First-principles data

[ωB97M-V//ωB97X-D3(BJ)] the gas-phase ion-pair formation e⁻ + ZrCp2Me2 → ZrCpMe2⁺ + Cp⁻ + e⁻ (remark: not checked against measurements): thermodynamic energy threshold E_thr at 0 K = 8.50 eV
[ωB97M-V//ωB97X-D3(BJ)] gaseous TaOCl3, name: trichlorooxotantalum (remark: not checked against measurements): IE_v = 11.97 eV, IP_ad = 11.36 eV, vertical first electron affinity = 1.30 eV, EA (adiabatic) = 1.69 eV, anion vertical electron detachment energy (VEDE) = 2.29 eV
[transition-state theory on rev-vdW-DF2//r2SCAN+rVV10] Si(100)-(2×1):H with one H on each dimer atom, etch step (*Si)2(*SiH)Si(OH) + H2O(g) + H2O(g) → (*Si)2Si(OH)2 + *SiH2 + H2O(g) (H2O breaking the Si-Si dimer bond, with a second H2O as the proton's relay), 1.18 nm² surface cell (remark: r2SCAN+rVV10 missed its lab check on barriers): log10(k/s⁻¹) from the adsorbed state at 25 °C = -8.4, log10(k/s⁻¹) from the adsorbed state at 250 °C = -0.1, log10(k/s⁻¹) from the adsorbed state at 600 °C = 4.3
[RPBE//rev-vdW-DF2] dissociation step *Al(CH3)I → *AlI + *CH3 on the (111) facet of Cu (remark: this method puts whole depositions too far uphill; a bond is so stretched that an adsorbate may be little more than its pieces): reaction energy for separately adsorbed reactants and products = 0.83 eV
[TASK] rock-salt hafnium mononitride (Fm-3m) (remark: not checked against measurements): product of bulk resistivity and electron mean free path, ρ₀λ, for constant mean free path = 6.60 ×10⁻¹⁶ Ω m²
[DFT-r2SCAN] amorphous In-Ga-Zn oxide (In:Ga:Zn = 5:1:6), O atom (bonded to 1 In and 3 Zn; 3.05 Å from the defect) at interstitial H (charge +1; as a hydroxyl; nearest metals Zn at 2.5 Å, Zn at 2.6 Å, In at 2.7 Å, In at 3.0 Å and Zn at 3.3 Å) (remark: not checked against measurements; a learned potential made the glass; without the cell's charged background, about 0.2 eV higher per unit of positive charge; with the core hole its sign may differ): initial-state O 1s core-level shift (CLS) from the mean O binding energy in the defect-free film = 0.06 eV, initial-state chemical shift of the O 1s XPS binding energy from the same atom's defect-free value = 0.08 eV
[HSE06 on r2SCAN+rVV10 geometries] antipolar orthorhombic Hf0.5Zr0.5O2 (Pbca) with 12.5 cat.% Gd, 6.25 cat.% Si and charge-compensating oxygen vacancies (3.12% of O sites), zero pressure, one Hf13Zr13Gd4Si2O62 SQS (remark: not checked against measurements; 4f levels left out): calculated band gap (counting any defect levels) = 5.3 eV
[ωB97M-V//ωB97X-D3(BJ)] gas-phase dissociative electron attachment e⁻ + SiMe3(OPh) → SiMe3 + OPh⁻ (remark: not checked against measurements): thermodynamic energy threshold E_thr at 0 K = 2.21 eV
[r2SCAN+rVV10] unsupported c-HfO2(111) film (P-43m, 5 cation layers), at +3% biaxial strain, bare, held to its symmetry (remark: not checked against measurements; keeps its phase only while its symmetry is held; the k-mesh can miss a band edge): ionization energy (IE) of the surface toward which the polarization points = 6.68 eV, IP on the negative side of the polarization = 6.63 eV, depth of the conduction band minimum below the vacuum level of the positive polar face = 2.47 eV, electron affinity χ of the negatively poled surface = 2.42 eV, calculated band gap (counting any surface states) = 4.2 eV
[r2SCAN+rVV10] clean Si0.5Ge0.5(001)-2×1, band of the Si-H stretch of SiH bonded to two Ge and Si (one mode per cell) at the reacting site after the step SiH4(g) → SiH3* + H* (at the two atoms of one dimer (bare Si and bare Si)), 2.5 nm² cell (remark: the product may have lower forms): average length of the bonds undergoing the stretching vibration = 1.493 Å, bond-projected interatomic force constant in Cartesian coordinates = 16.1 eV/Å²
[HSE06 on r2SCAN+rVV10 geometries] vacancy-compensated Lu-doped Pca2₁ Hf0.5Zr0.5O2, Lu on 6.25% of cation sites and vacancies on 1.56% of O sites, (111) film, εxx = εyy = 0%, single SQS cell (Hf15Zr15Lu2O63) (remark: not checked against measurements): calculated band gap (counting any defect levels) = 4.9 eV
[rev-vdW-DF2] HCN adsorbed on Si-terminated ZrSi2(021) (axes c < a < b): ZPE change on adsorption = 0.07 eV, net QTAIM charge on the adsorbate = -2.13 e, ΔΦ (after minus before adsorption) at one adsorbate per 0.92 nm² = -0.33 eV, highest harmonic vibrational frequency of the adsorbate = 2975 cm^-1
[B3LYP-D4/C-PCM] Si-Si bond cleavage in Si(SiH3)2(OH)-SiH3 (a cluster model of silicon) by NH3 in aqueous solution, 3 extra explicit H2O, [etchant] = 1 M, direct route, no adduct (remark: this method missed its lab check): free-energy increase ΔG at 25 °C between the two states identified by ωB97M-V as setting the barrier = 128.3 kJ/mol
[r2SCAN+rVV10] unsupported (01-12) slab of corundum-type α-Al2O3 (space group R-3c) containing 8 cation layers, 2 adsorbed H2O per face per 24 Å² surface unit cell, indices based on a 4.8 × 4.8 × 13.0 Å unit cell (remark: not checked against measurements): layer-resolved ECoN averaged over both slab faces, cation layer 1 from the surface = 5.8, layer-resolved ECoN averaged over both slab faces, cation layer 2 from the surface = 5.8, layer-resolved ECoN averaged over both slab faces, cation layer 3 from the surface = 5.8, layer-resolved ECoN averaged over both slab faces, cation layer 4 from the surface = 5.8
[r2SCAN+rVV10] stepped (000-1) surface of 4H-SiC (bilayer step height), all other surface sites capped by H, reaction SiCl4(g) → SiCl3* + Cl* (dissociative adsorption; SiCl3 goes to the C atom and Cl to the Si atom) at an atom of a step's edge and a top atom bonded to it (bare Si and bare C), 2.62 nm² surface cell: transition-state interatomic distance of the Si–C bond made in the reaction = 3.05 Å, transition-state interatomic distance of the Cl–Si bond made in the reaction = 2.74 Å, R(Si-Cl) in the transition-state geometry, bond broken = 2.10 Å, lower bound on ν‡ (imaginary mode, absolute value) = 91 cm^-1
[ωB97M-V//r2SCAN+rVV10] a-Si3N4 slab terminated by NH2 (4.3 nm⁻²) and NH (4.3 nm⁻²), reaction [C5H7O2]* + Ru(tmm)(CO)3 → [C5H7O2]Ru(tmm)(CO)2* + CO (Ru(tmm)(CO)3 = tricarbonyl(trimethylenemethane)ruthenium) at a full inhibitor layer of acetylacetone (enol) (bound by Hacac + NH2* → C5H7O2* + NH3; 3.4 per nm²), 1.16 nm² supercell (remark: not checked against measurements; its edge-sharing tetrahedra may be unusually reactive; one patch of a glass that a learned potential made; the slab has a lower form): reaction energy to the adsorbed products, relative to the separated reactants = 0.49 eV, reaction energy between isolated reactants and isolated products = 0.65 eV
[LC-ωPBE-D3(BJ)/SMD//B3LYP-D4] reaction H2O + Si(OH)(CH2SiH3)3 → SiH3(CH3) + Si(OH)2(CH2SiH3)2 in aqueous solution, in pure water, 1 M undissociated molecules, continuum solvation only (remark: checked against only a few measurements): ΔrG(25 °C) = -88.0 kJ/mol
[ωB97M-V//ωB97X-D3(BJ)] gas-phase ion-pair formation e⁻ + HfCl3(NEtMe) → HfCl2(NEtMe)⁺ (rearranged) + Cl⁻ + e⁻ (remark: not checked against measurements): thermodynamic energy threshold E_thr at 0 K = 8.17 eV
[ωB97M-V/SMD//B3LYP-D4] the aqueous cleavage of the Ga-O bond of Ga(OH)2(H2O)-OSn(OH)3 (a cluster model of an oxide of In, Ga, Zn or Sn, such as IGZO or ITO) by water, 3 further explicit waters, in pure water, hydrolysis (remark: this method missed its lab check; the change with temperature is unreliable; the metal has fewer neighbors than in many solids, so may react far more easily than its film; the metal may hold too few waters; ωB97M-V's barriers on metals are below measured ones; forms with a further bridge, which can be much lower, were left out): Δ‡G at 80 °C (greatest increase from the reactants or any preceding local minimum) = 29.2 kJ/mol, log10 k (Eyring, per bond, k in s⁻¹, 80 °C, pure water) = 8.5, Δ‡G at 160 °C (greatest increase from the reactants or any preceding local minimum) = 30.1 kJ/mol, log10 k (Eyring, per bond, k in s⁻¹, 160 °C, pure water) = 9.3
[rev-vdW-DF2//r2SCAN+rVV10] Cu2O(100) with 5.6 bridging OH per nm² (a model of copper's native oxide), inhibitor layer of acetic acid (bound by AcOH + OH* → C2H3O2* + H2O), 1.43 nm² cell (remark: r2SCAN+rVV10 missed its lab check on layers' densities and losses): ΔE per molecule added, θ = 0 → 0.7 nm⁻² = -0.17 eV, ΔE per molecule added, θ = 0.7 → 1.4 nm⁻² = -0.01 eV, ΔE per molecule added, θ = 1.4 → 2.1 nm⁻² = -0.38 eV, ΔE per molecule added, θ = 2.1 → 2.8 nm⁻² = -0.06 eV, ΔE per molecule added, θ = 2.8 → 3.5 nm⁻² = -0.24 eV, ΔE per molecule added, θ = 3.5 → 4.2 nm⁻² = -0.23 eV
[LAK + Boltzmann transport] IrAl (110) face, CsCl-type, carrying 7.9 deposited hydrogen atoms per square nanometre, put down at random and annealed, configurational average (2 samples), supercell area A = 101 Å² (remark: the same calculation in r2SCAN missed its lab check on pure metals; a wider cell would probably scatter more): non-specularity 1 − p of electron scattering (0 if specular) = 0.421, thickness-normalized surface resistivity contribution, Δρ·t per surface, thick film, current-direction average = 20.54 μΩ cm nm, surface-scattering contribution to the resistivity–thickness product per surface, thick-film limit, current along [001] = 12.03 μΩ cm nm, surface-scattering contribution to the resistivity–thickness product per surface, thick-film limit, current along [1-10] = 29.31 μΩ cm nm
[r2SCAN+rVV10//rev-vdW-DF2] AlF2 on the Al-terminated (110) surface of Al3Ta (remark: the same calculation in rev-vdW-DF2 missed its lab check): E_f [reference phases: Al(s), HF(g), H2(g)] = -3.81 eV
[LAK on r2SCAN geometries] amorphous In-Ga-Zn oxide (In:Ga:Zn = 4:2:3), O atom (bonded to 1 In and 3 Zn; 2.68 Å from the defect) at an O vacancy (charge 0; the missing O was bonded to 3 In; nearest metals In at 1.5 Å, In at 2.1 Å, In at 2.5 Å, Zn at 2.8 Å and Zn at 3.3 Å) (remark: such values missed their lab check; a learned potential made the glass): ¹⁷O NMR quadrupolar coupling parameter C_Q = 1.06 MHz
[HISS] an O vacancy near the interface of La-doped HfO2/SiO2 on Si(001), 0.3 Å into the amorphous SiO2 from interface 3, the second interface of SiO2 with HfO2, total charge +1, reaction: H in the O vacancy → the vacancy + H on a nearby anion (remark: one path at one site in one model; not checked against measurements): activation energy of the forward reaction = 2.59 eV, activation energy of the reverse reaction = 0.43 eV, energy change of the reaction (products minus reactants) = 2.16 eV
[PBEsol on rescaled r2SCAN geometries] Mo (Im-3m), free-standing 1.12 nm thick (110) film, 5 atomic layers, with 7.1 H atoms/nm² adsorbed in an ordered layer on the top face, 300 K, current along [1-1-1] (remark: not checked against measurements): width-normalised Sharvin conductance GSh/W = 18.0 G₀/nm, area-normalized ballistic conductance = 1.26 ×10¹⁵ S/m², conductance per unit cross section relative to bulk in the ballistic limit = 0.976, conductivity ratio σ/σ_bulk assuming equal, constant relaxation times = 0.674, ballistic conductance normalized to the clean-film value in the same crystallographic direction = 0.887
[harmonic transition-state theory on r2SCAN+rVV10//rev-vdW-DF2] the reaction Ni(iPr-dad)2* → Ni(CH3CH(CH3)NCHCHNC(CH3)CH3)(iPr-dad)* + H* on Ni/Si-terminated NiSi(111), iPr-dad: 1,4-diisopropyl-1,4-diazabutadiene (remark: the same calculation in rev-vdW-DF2 missed its lab check on barriers): log10 kf(200 °C) in s⁻¹ = 12.6, log10 kf(300 °C) in s⁻¹ = 12.7, log10 kf(400 °C) in s⁻¹ = 12.9, log10(k_rev/s⁻¹) at 300 °C, per site at unit coverages = -14.3, log10 of the reactive sticking coefficient at 300 °C = 0.0
[DFT-r2SCAN] amorphous oxide of In and Ga in the atomic ratio 1:1, In atom (neighbours O at 2.01, 2.06, 2.09, 2.27 and 2.54 Å; nearest metal Ga at 3.30 Å; 3.92 Å from the defect) at an O vacancy holding one H (charge 0; as H on metal; the missing O was bonded to 1 In and 2 Ga; nearest metals In at 1.6 Å, Ga at 2.0 Å, Ga at 2.7 Å, Ga at 3.5 Å and In at 3.7 Å) (remark: not checked against measurements; a learned potential made the glass; this method's Ga and In couplings were 30 to 70% too small in two measured radicals; the isotropic part lacks core polarization; this form is never the stable one in HSE06): Fermi contact term for ¹¹⁵In = 66.0 MHz, ¹¹⁵In hyperfine interaction along the principal axis of weakest coupling = 63.9 MHz, ¹¹⁵In hyperfine coupling tensor principal component (intermediate in magnitude) = 64.2 MHz, ¹¹⁵In A-tensor principal value (largest by absolute value) = 70.0 MHz
[HSE06 on r2SCAN geometries] amorphous oxide of In and Ga in the atomic ratio 1:5, O atom (neighbours Ga at 1.77 Å (which has 4 O), Ga at 1.80 Å (4 O); 2.2 Å from the defect) at an O vacancy (charge +2; the missing O was bonded to 1 In and 2 Ga; nearest metals Ga at 2.0 Å, In at 2.4 Å, Ga at 2.5 Å, Ga at 3.4 Å and Ga at 3.7 Å) (remark: such values missed their lab check; a learned potential made the glass; the structure isn't a minimum in HSE06; includes a lasting rearrangement of the glass): ¹⁷O NMR quadrupolar coupling parameter C_Q = -7.27 MHz, electric field gradient asymmetry parameter = 0.65
[r2SCAN+rVV10] Ge-doped monoclinic ZrO2 (P21/c) with 25% of cation sites substituted, zero pressure, one Zr24Ge8O64 SQS (remark: not checked against measurements; the monoclinic phase is strongly distorted): tr(ε∞)/3 = 4.75
[LAK on r2SCAN geometries] a-InGaZnO4 model prepared by cooling at 270 K/ps, O atom (bonded to 2 In and 2 Zn; 3.48 Å from the defect) at interstitial H (charge -1; as a hydroxyl; nearest metals Ga at 2.5 Å, Zn at 2.6 Å, Zn at 2.7 Å, In at 2.7 Å and Zn at 2.8 Å) (remark: such values missed their lab check; a learned potential made the glass; it may ionize in a larger cell; metals trap two of the electrons, and in HSE06 such forms are almost never as stable as charge +1; includes a lasting rearrangement of the glass): ¹⁷O NMR quadrupolar coupling parameter C_Q = 1.99 MHz
[RPBE//r2SCAN+rVV10] Ag(111) whose terrace holds 3.5 F atoms per nm², etch step *AgF + *F → AgF2(g) (the Ag is an adatom, and takes F from the terrace), 1.15 nm² surface cell (remark: not checked against measurements; a lower path may exist; the open-shell product is less sure): maximum energy climb along the path through desorption, from any state to a later one = 2.24 eV
[transition-state theory on PBE0-D3(BJ)] the gas-phase reaction VCl4 + H2O → VCl3(OH) + HCl (remark: not checked against measurements; the barrier from the reactants' complex may be much higher): log10 of the pseudo-first-order rate constant in s⁻¹ at 100 Pa of co-reactant and 200 °C = -0.9, log10 of the pseudo-first-order rate constant in s⁻¹ at 100 Pa of co-reactant and 300 °C = -0.2, log10 of the pseudo-first-order rate constant in s⁻¹ at 100 Pa of co-reactant and 400 °C = 0.3